Q: What does rev-vdW-DF2 give for rhombohedral Ge3Te4 [R-3m] (at a pressure of 3 GPa) (remark: doubtful)?
A: The density of states within about 0.2 eV of the Fermi level is 0.522 states/eV per atom.

Q: What does SevenNet-l3i5 (machine-learned potential) give for orthorhombic AsTe [Cmcm] (remark: doubtful: it includes the strain energy of another functional's geometry)?
A: The formation energy is 0.16 eV per atom.

Q: What does DFT-r2SCAN give for hexagonal LaIr2In9 intermetallic [P6/mmm]?
A: The formation energy is -0.30 eV per atom.

Measurements on Ti2Rh (phase not stated) at ambient pressure find a band gap of 0 eV (a metal, no gap).
Task: estimate the DFT-r2SCAN result for tetragonal Ti2Rh intermetallic [I4/mmm] (at a pressure of 2.5 GPa).
Answer: computed band gap 0.00 eV

Q: What does SevenNet-l3i5 (machine-learned potential) give for cubic Mo2CrMn intermetallic [Fm-3m] (remark: without LO-TO splitting)?
A: The highest zone-center phonon is 247 cm⁻¹.

Task: estimate the r²SCAN+D3(BJ) result for C12H12Br2Cl2AgN2 [P-1].
Answer: density 2.284 g/cm³, mean distance to the nearest neighbour 1.310 Å, lattice constant a 6.221 Å, lattice constant b 7.260 Å, lattice constant c 9.659 Å and mean distance from the Ag site to its 2 nearest neighbours 2.193 Å

Q: What does DFT-PBEsol give for Ti2NbSb [P4/mmm] (on the lattice of Hf2NbSb)?
A: The computed band gap is 0.00 eV.

Q: What does DFT-HSE06 give for orthorhombic La2S2Te [Immm]?
A: The computed band gap is 2.75 eV.

Task: estimate the DFT-r2SCAN result for monoclinic copper mercury indium telluride (CuHgInTe3) [Cm].
Answer: shear modulus (Hill average) 18.41 GPa, Young's modulus (Hill average) 48.63 GPa, Poisson's ratio (Hill average) 0.321, longitudinal speed of sound in a polycrystal 3.253 km/s, transverse speed of sound in a polycrystal 1.671 km/s and elastic Debye temperature 175.5 K

Task: estimate the rSCAN result for orthorhombic ScZr2Au3Al3 intermetallic [Amm2] ((001) in-plane biaxial strain of +1%).
Answer: density of states within about 0.2 eV of the Fermi level 0.396 states/eV per atom

Task: estimate the rVV10 result for borazine (BNH2) (at a pressure of 1 GPa).
Answer: electron effective mass 1.44 electron masses

Task: estimate the SevenNet-0 (machine-learned potential) result for Fe2CoGe [F-43m].
Answer: shear modulus (Hill average) 21.04 GPa, Young's modulus (Hill average) 60.87 GPa, elastic constant C11 204.5 GPa, elastic constant C12 180.9 GPa, elastic constant C44 30.94 GPa and Poisson's ratio (Hill average) 0.446